Simulation summary

an O vacancy with added S near the interface of amorphous HfO2 on amorphous In2O3, 0.6 Å into the amorphous In2O3 from interface 1 | TASK (remark: one site in one model; a metastable level in HSE06; the glass itself may hold the carrier; includes a wider rearrangement of the stack; the same calculation in HSE06 missed its lab check) | (+2/+1) charge transition level above the a-In2O3 VBM: 1.37 eV | (+1/0) charge transition level above the a-In2O3 VBM: 0.43 eV